{"compound": "c-BN", "system": "N vacancy defect paired with H in an interstitial position, charge 0, C3v symmetry, atom: the defect's H, with 1 B as neighbours", "method": "r2SCAN", "Einstein wavenumber ν̃_E in the stiffest direction with the remaining atoms held fixed [cm-1]": 3129, "Einstein wavenumber along the intermediate principal axis (all other atoms fixed) [cm-1]": 1100, "lowest principal Einstein frequency of the atom with the rest of the lattice held fixed [cm-1]": 1083}
{"compound": "HfO2", "space_group": "Pca21", "system": "C on O's site next to C on O's site, charge +4, at a 4-fold site of O, C1 symmetry, atom: one of the defect's two C, with 1 C, 2 O and 3 Hf as neighbours", "method": "r2SCAN", "Einstein wavenumber ν̃_E in the stiffest direction with the remaining atoms held fixed [cm-1]": 1213, "Einstein wavenumber along the intermediate principal axis (all other atoms fixed) [cm-1]": 957, "lowest principal Einstein frequency of the atom with the rest of the lattice held fixed [cm-1]": 691}
{"compound": "4H-SiC", "space_group": "P6₃mc, No. 186", "system": "P on the C site paired with a Si vacancy defect, 4H polytype, charge -3, C3v symmetry, atom: the defect's P, with 3 Si as neighbours", "method": "r2SCAN", "Einstein wavenumber ν̃_E in the stiffest direction with the remaining atoms held fixed [cm-1]": 423, "Einstein wavenumber along the intermediate principal axis (all other atoms fixed) [cm-1]": 421, "lowest principal Einstein frequency of the atom with the rest of the lattice held fixed [cm-1]": 327}
{"compound": "C", "space_group": "Fd3̄m, No. 227", "system": "substitutional O atom paired with a substitutional O atom, charge +1, Cs symmetry, atom: the defect's O with the shorter distance to its nearest C, with 2 C as neighbours", "method": "HSE06 at r2SCAN's lattice", "largest wavenumber from the one-atom partial Hessian (rest of the 96-site supercell frozen, one k-point) [cm-1]": 886}
{"compound": "wurtzite AlN", "space_group": "P63mc", "system": "O on N's site next to a vacancy of Al, charge 0, Cs symmetry, atom: the defect's O, with 3 Al as neighbours", "method": "RPBE at r2SCAN's lattice", "remark": "the ground state's spin is unsure", "Einstein wavenumber ν̃_E in the stiffest direction with the remaining atoms held fixed [cm-1]": 604}
{"compound": "Si2N2O", "space_group": "Cmc21", "system": "Al on Si's site next to a vacancy of N, charge 0, C1 symmetry, atom: the defect's Al, with 1 O and 2 N as neighbours", "method": "r2SCAN", "Einstein wavenumber ν̃_E in the stiffest direction with the remaining atoms held fixed [cm-1]": 645, "Einstein wavenumber along the intermediate principal axis (all other atoms fixed) [cm-1]": 573, "lowest principal Einstein frequency of the atom with the rest of the lattice held fixed [cm-1]": 210}
{"compound": "zinc-blende GaAs", "system": "Cl on the As site, charge 0, C2v symmetry, atom: the defect's Cl, with 4 Ga as neighbours", "method": "r2SCAN", "Einstein wavenumber ν̃_E in the stiffest direction with the remaining atoms held fixed [cm-1]": 206, "Einstein wavenumber along the intermediate principal axis (all other atoms fixed) [cm-1]": 174, "lowest principal Einstein frequency of the atom with the rest of the lattice held fixed [cm-1]": 84, "largest wavenumber from the one-atom partial Hessian (rest of the 64-site supercell frozen, one k-point) [cm-1]": 212}